When a Sn_{Hf}-W_{Hf} pair in monoclinic hafnium oxide (No. 14) (charge -1, spin 1/2, about C1 symmetry, nucleus: O with 2 Hf at 2.01 to 2.10 Å and 1 Sn at 2.06 Å, 4.61 Å from the atom with the most spin) is calculated with HSE (remark: this charge is never the stable one; may be spin-contaminated), the isotropic hyperfine parameter a for ¹⁷O is 53.0 MHz, the anisotropic ¹⁷O hyperfine coupling constant b (A∥ = a + 2b) is 8.30 MHz, the oxygen-17 quadrupole coupling constant (QCC) is -2.00 MHz, the quadrupolar asymmetry parameter η_Q is 0.59, the net spin within the atom's Voronoi cell is -0.051 electrons and the N_s↑ − N_s↓ in the atom's PAW sphere is -0.006 electrons.
When Co on Al's site in alpha-Al2O3 (R-3c) (charge +1, spin 1/2, about C3 symmetry, nucleus: O with 1 Co at 1.86 Å and 3 Al at 1.88 to 2.04 Å, 1.86 Å from the atom with the most spin, mean of 3 alike) is calculated with DD-PBE0 on HSE06 geometries, the isotropic hyperfine parameter a for ¹⁷O is -2.87 MHz, the anisotropic ¹⁷O hyperfine coupling constant b (A∥ = a + 2b) is -9.24 MHz, the oxygen-17 quadrupole coupling constant (QCC) is -6.26 MHz and the net spin within the atom's Voronoi cell is -0.019 electrons.
We ran HSE on a Cl_{O}-Nb_{Zr} pair in baddeleyite (zirconia) (charge +1, spin 1/2, on the O site with 3 Zr at a mean 2.09 Å, about C1 symmetry, nucleus: O with 1 Nb at 2.03 Å and 3 Zr at 2.16 to 2.29 Å, 2.03 Å from the atom with the most spin) and found that its isotropic hyperfine parameter a for ¹⁷O is -1.47 MHz, its anisotropic ¹⁷O hyperfine coupling constant b (A∥ = a + 2b) is -8.05 MHz, its oxygen-17 quadrupole coupling constant (QCC) is -1.00 MHz, its quadrupolar asymmetry parameter η_Q is 0.74, its net spin within the atom's Voronoi cell is 0.056 electrons and its site-projected net spin of p character (PAW sphere) is 0.024 electrons.
We ran PBEsol on HSE06 geometries on F on O's site next to Ti on Hf's site in HfZrO4 (Pc) (polar orthorhombic phase, Hf and Zr in alternate (001) planes, charge 0, spin 1/2, on the O site with 2 Hf and 1 Zr at a mean 2.11 Å, about C1 symmetry, nucleus: O with 1 Ti at 2.08 Å, 2 Zr at 2.12 to 2.24 Å and 1 Hf at 2.22 Å, 2.08 Å from the atom with the most spin) and found that its isotropic hyperfine parameter a for ¹⁷O is 2.47 MHz, its anisotropic ¹⁷O hyperfine coupling constant b (A∥ = a + 2b) is -1.49 MHz, its oxygen-17 quadrupole coupling constant (QCC) is -1.12 MHz and its net spin within the atom's Voronoi cell is 0.004 electrons.